Calculated properties

| formula | symmetry | case | measured | method | remark | result |
|---|---|---|---|---|---|---|
| ordered Ga₀.₂Al₀.₈P₀.₄As₀.₆ | R3m | - | - | HSE | - | lattice constant a 3.958 Å; lattice constant c 48.49 Å; density 3.516 g/cm³; mean distance to the nearest neighbour 2.409 Å; shortest distance between two atoms 2.373 Å |
| AgAuSn | F4̄3m | neutral tin self-interstitial, 24 atoms per supercell | - | r²SCAN | - | largest shift of a host atom 0.165 Å |
| ScHf2Rh4Zn | R-3m | - | - | MACE-MPA-0 (machine-learned potential) | - | volume 16.2 Å³/atom |
| Zr2MoAu | P4/mmm | (110) surface, 4.8 Å film | - | SCAN+rVV10 | doubtful | density of states within about 0.2 eV of the Fermi level 0.824 states/eV per atom |
| PdCo₂NiGe₂ | P3m1 | (112̄0) facet, 4.0 Å thick film | - | r²SCAN | - | net moment 0.64 μB/atom |
| Hf₃S₃Se₂Te | P3m1 | substitutional bromine impurity at the tellurium site, on 1 of 4 sublattice sites | - | r²SCAN+D3(BJ)-ATM | - | density of states within about 0.4 eV of the Fermi level 0.236 states/eV per atom |
| 1T-platinum disulfide | P3̄m1 | substitutional antimony impurity at the sulfur site, 2.78% Sb doping | undoped PtS2 (P-3m1): band gap = 0.95 eV | r²SCAN+rVV10 | - | theoretical widest gap near the Fermi level 0.284 eV; theoretical gap between filled and empty levels 0.000 eV |
| Mn₂FePtNi₈ | Cm | - | - | GGA-PBEsol | - | density of states within about 0.4 eV of the Fermi level 0.903 states/eV per atom; spin polarisation near the Fermi level -4.96 %; largest spin moment on one atom 3.227 μB |
| TaNbIn | I4mm | (100) facet, 8.7 Å thick film | - | r²SCAN | - | mean distance to the nearest neighbour 2.781 Å; distance between the film's outermost nuclei 7.106 Å; shortest distance between two atoms 2.648 Å |
| Nb₄BC | Fdd2 | - | - | GGA-PBEsol | - | energy of formation -0.42 eV/atom |
| Rb2MnHgCl6 | Fm-3m | (100) surface, 14.4 Å film | - | GGA-PBEsol | not the ground state | net moment 0.50 μB/atom |
| α-Ga2O3 | R-3c | Cr substituting for Ga, 1 in 16 | - | TASK | - | net spin moment of the cell 3 μB; largest spin moment on one atom 3.051 μB |
| La₂Cu₃ZnAl₄ | P4̄m2 | neutral zinc on the copper site (4-fold site), 30-site supercell, all Δμ = 0 relative to the elemental phases | - | PET-OMat-S (machine-learned potential) | - | defect formation energy -0.29 eV |
| indium phosphide (InP) | - | substitutional selenium impurity at the indium site, on 1 of 16 sublattice sites | - | MACE-MPA-0 (machine-learned potential) | - | substitution energy 2.12 eV |
| RhCoNiAl₃ | P3m1 | (112̄0) facet, 4.1 Å thick film | - | GGA-PBEsol | - | work function 4.79 eV |
| Hf₂PdCu₂ | P4/mbm | (101) facet, 12.3 Å thick film | - | r²SCAN+SOC | - | theoretical band gap 0.00 eV |
| ordered Hg₀.₅Zn₀.₅Se | I4̄2d | - | - | MACE-MPA-0 (machine-learned potential) | - | volume 27.0 Å³/atom |
| In₃AlN₃As | P3m1 | - | - | HSEsol | - | density of states within about 0.4 eV of the Fermi level 0.054 states/eV per atom |
| Ba₄NaAgLi₂Te₄F₄ | I4̄2m | - | - | HSE | - | volume 25.7 Å³/atom |
| Au₅Ga₂Ge₂ | C2/m | (100) facet, 10.7 Å thick film | - | r²SCAN | - | density of states within about 0.2 eV of the Fermi level 0.372 states/eV per atom |
| Sc₂Pt₅Ge | Pbam | substitutional gold impurity at the platinum site (site 2 of 3), 5% Au doping | - | GGA-PBEsol | - | density of states within about 0.4 eV of the Fermi level 0.516 states/eV per atom |
| Mo9NiSi6 | C2 | neutral Mo vacancy (15-fold site), 32-atom cell | - | r²SCAN | - | mean outward shift of the defect site's first shell of neighbours -0.028 Å; largest shift of a host atom 0.203 Å |
| HgInTeI | P3m1 | - | - | r²SCAN+D3(BJ) | - | lattice constant a 4.324 Å; lattice constant c 9.080 Å; density 6.435 g/cm³; mean distance to the nearest neighbour 2.796 Å; mean distance from In to its 4 nearest neighbours 2.794 Å |
| Nb₄Pt | C2/m | (100) facet, 6.6 Å thick film | - | r²SCAN | - | density of states within about 0.2 eV of the Fermi level 1.401 states/eV per atom |